Simulation summary

transition-state theory on HSE06-D3(BJ)//r²SCAN+rVV10 predicts that tricarbonyl(trimethylenemethane)ruthenium adsorbed on dried amorphous SiO2 surface exposing strained Si sites (free OH density 1.4 nm⁻²) (1.45 nm² supercell, gas pressure 10 Pa) (remark: not checked against measurements; one patch of a glass that a learned potential made; the slab has a lower form) has a base-10 logarithm of the equilibrium fractional coverage of the intact adsorbate at 250 °C, without reactions of -7.1.
transition-state theory on rev-vdW-DF2//r²SCAN+rVV10 predicts that (cyclopentadienyl)tris(dimethylamido)hafnium adsorbed on a full inhibitor layer of ethanol (bound by EtOH → C2H5O* + ½ H2; 5.7 per nm²), less one molecule per cell, on Ru (0001), bare (1.57 nm² supercell, gas pressure 10 Pa) (remark: not checked against measurements; with estimated vibrations) has a base-10 logarithm of the equilibrium fractional coverage of the intact adsorbate at 250 °C, without reactions of -10.4.
transition-state theory on HSE06-D3(BJ)//r²SCAN+rVV10 predicts that HfCl4 adsorbed on a full inhibitor layer of acetic acid (bound by AcOH + OH* → C2H3O2* + H2O; 4.1 per nm²), less one molecule per cell, on a-TiO2 (4.1 OH/nm²) (1.46 nm² supercell, gas pressure 10 Pa) (remark: not checked against measurements; one patch of a glass that a learned potential made; with estimated vibrations) has a base-10 logarithm of the equilibrium fractional coverage of the intact adsorbate at 250 °C, without reactions of -0.4.
transition-state theory on rev-vdW-DF2//r²SCAN+rVV10 predicts that tricarbonyl(1,3-cyclohexadiene)ruthenium adsorbed on a full inhibitor layer of butanal (bound by butanal → C4H7O* + ½ H2; 5.6 per nm²), less one molecule per cell, on clean TiN(100) surface (1.78 nm² supercell, gas pressure 10 Pa) (remark: not checked against measurements; its electronic state is in doubt; with estimated vibrations) has a base-10 logarithm of the equilibrium fractional coverage of the intact adsorbate at 250 °C, without reactions of -10.6.
transition-state theory on optB88-vdW//r²SCAN+rVV10 gives HfCl4 adsorbed on a full inhibitor layer of ethanol (bound by EtOH + OH* → C2H5O* + H2O; 5.9 per nm²), less one molecule per cell, on a-HfO2 (6.7 OH/nm²) (1.19 nm² supercell, gas pressure 10 Pa) (remark: not checked against measurements; it binds more strongly between the inhibitors; one patch of a glass that a learned potential made; rates may be too high at low temperature; with estimated vibrations) a base-10 logarithm of the equilibrium fractional coverage of the intact adsorbate at 250 °C, without reactions of -6.0.
transition-state theory on rev-vdW-DF2//r²SCAN+rVV10 gives (cyclopentadienyl)tris(dimethylamido)hafnium adsorbed on a full inhibitor layer of trichloro(propyl)silane (bound by Si(nPr)Cl3 + H* → SiC3H7Cl2* + HCl; 2.6 per nm²) on amorphous Si3N4 with 4.3 NH2 and 4.3 NH per nm² (1.16 nm² cell, gas at 10 Pa) (remark: not checked against measurements; one patch of a glass that a learned potential made; the slab has a lower form; with estimated vibrations) a base-10 logarithm of the equilibrium fractional coverage of the intact adsorbate at 250 °C, without reactions of -9.5.
transition-state theory on rev-vdW-DF2//r²SCAN+rVV10 gives MoCl5 adsorbed on a full inhibitor layer of dichlorodimethylsilane (bound by SiMe2Cl2 + H* → SiC2H6Cl* + HCl; 3.6 per nm²), less one molecule per cell, on a-Al2O3 (7.2 OH/nm²) (1.11 nm² supercell, gas pressure 10 Pa) (remark: not checked against measurements; one patch of a glass that a learned potential made; the slab has a lower form; with estimated vibrations) a base-10 logarithm of the equilibrium fractional coverage of the intact adsorbate at 400 °C, without reactions of -9.4.
transition-state theory on optB88-vdW//r²SCAN+rVV10 predicts that (diisopropylamino)silane adsorbed on bare Cu(111) (0.88 nm² cell, gas at 10 Pa) (remark: not checked against measurements) has a base-10 logarithm of the equilibrium fractional coverage of the intact adsorbate at 250 °C, without reactions of -7.6.
transition-state theory on r²SCAN+rVV10 predicts that Mo(CO)6 adsorbed on a full inhibitor layer of butyl(dimethylamino)dimethylsilane (bound by SiMe2(nBu)(NMe2) → SiC8H20N* + ½ H2; 2.0 per nm²), less one molecule per cell, on W (110), bare (1.48 nm² supercell, gas pressure 10 Pa) (remark: not checked against measurements; its electronic state is in doubt; with estimated vibrations) has a base-10 logarithm of the equilibrium fractional coverage of the intact adsorbate at 250 °C, without reactions of -7.6.
transition-state theory on rev-vdW-DF2//r²SCAN+rVV10 gives H2 adsorbed on a full inhibitor layer of benzaldehyde (bound by benzaldehyde → C7H5O* + ½ H2; 2.0 per nm²) on Mo (110), bare (1.54 nm² supercell, gas pressure 10 Pa) (remark: r2SCAN+rVV10 missed its lab check on layers' densities and losses) a base-10 logarithm of the equilibrium fractional coverage of the intact adsorbate at 250 °C, without reactions of -8.2.
transition-state theory on rev-vdW-DF2//r²SCAN+rVV10 gives (dimethylamino)trimethylsilane adsorbed on a-Ta2O5 (4.7 OH/nm²) (1.27 nm² supercell, gas pressure 10 Pa) (remark: not checked against measurements; one patch of a glass that a learned potential made; the slab has a lower form) a base-10 logarithm of the equilibrium fractional coverage of the intact adsorbate at 250 °C, without reactions of -6.7.